Calculated properties

crystal  symmetry  method  V/N [Å³/atom]
WReS4  P-3m1  PBE+D3(BJ)  17